DFT results

According to transition-state theory on rev-vdW-DF2//r²SCAN+rVV10, the reaction O-H* + Hf(NMe2)4 → O-Hf(NMe2)3* + HNMe2 (Hf(NMe2)4 = tetrakis(dimethylamido)hafnium) at a full inhibitor layer of (dimethylamino)trimethylsilane (bound by SiMe3(NMe2) + H* → SiC3H9* + C2H7N; 2.5 per nm²), less one molecule per cell, on non-crystalline HfO2 with 6.7 surface OH groups per square nanometer (1.19 nm² cell, gas at 10 Pa) (remark: not checked against measurements; from a constrained structure, not a true saddle; one patch of a glass that a learned potential made; with estimated vibrations) has a log10 of the net rate per site in s⁻¹ at 150 °C, for this reaction in the absence of competing ones of 1.1, a log10 of the net rate per site in s⁻¹ at 250 °C, for this reaction in the absence of competing ones of -0.2 and a log10 of the net rate per site in s⁻¹ at 350 °C, for this reaction in the absence of competing ones of -1.0.
At the transition-state theory on ωB97M-V//r²SCAN+rVV10 level, the reaction O-H* + BuCHCH2 → O-(BuCHCH2·H)* (BuCHCH2 = 1-hexene) on amorphous SiO2 with a methylated surface, used as a model of SiOCH, having 2.8 Si-CH3 and 1.4 OH per square nanometer (1.45 nm² cell, gas at 10 Pa) (remark: r2SCAN+rVV10 missed its lab check on sticking probabilities; one patch of a glass that a learned potential made; the slab may have a lower form) shows a log10 of the net rate per site in s⁻¹ at 150 °C, for this reaction in the absence of competing ones of -16.9, a log10 of the net rate per site in s⁻¹ at 250 °C, for this reaction in the absence of competing ones of -14.0, a log10 of the net rate per site in s⁻¹ at 350 °C, for this reaction in the absence of competing ones of -11.9 and a log10 of the net rate per site in s⁻¹ at 450 °C, for this reaction in the absence of competing ones of -10.4.
At the transition-state theory on r²SCAN+rVV10 level, the reaction Ta(NMe2)5 → C10H29N5Ta* + H* (by C-H scission, with the H going to the surface's N; Ta(NMe2)5 = pentakis(dimethylamido)tantalum) on clean TiN(100) surface (1.16 nm² cell, gas at 10 Pa) (remark: this method missed its lab check on sticking probabilities; crowded by its periodic images; the product can fall back, so it assumes a further step that takes 1 s; with estimated vibrations) shows a log10 of the net rate per site in s⁻¹ at 150 °C, for this reaction in the absence of competing ones of -6.5, a log10 of the net rate per site in s⁻¹ at 250 °C, for this reaction in the absence of competing ones of -6.6, a log10 of the net rate per site in s⁻¹ at 350 °C, for this reaction in the absence of competing ones of -8.5 and a log10 of the net rate per site in s⁻¹ at 450 °C, for this reaction in the absence of competing ones of -9.8.
At the transition-state theory on HSE06-D3(BJ)//r²SCAN+rVV10 level, the reaction C3H7Cl2OSi* + H2 → C3H8Cl2OSi + H* at a full inhibitor layer of trichloro(propyl)silane (bound by Si(nPr)Cl3 + H* → SiC3H7Cl2* + HCl; 2.7 per nm²) on non-crystalline Al2O3 with 7.2 surface OH groups per square nanometer (1.11 nm² cell, gas at 10 Pa) (remark: r2SCAN+rVV10 missed its lab check on layers' densities and losses; one patch of a glass that a learned potential made; the loss may only thin the layer; the slab has a lower form; with estimated vibrations) shows a log10 of the net rate per site in s⁻¹ at 150 °C, for this reaction in the absence of competing ones of -23.3, a log10 of the net rate per site in s⁻¹ at 250 °C, for this reaction in the absence of competing ones of -18.5, a log10 of the net rate per site in s⁻¹ at 350 °C, for this reaction in the absence of competing ones of -15.2 and a log10 of the net rate per site in s⁻¹ at 450 °C, for this reaction in the absence of competing ones of -12.9.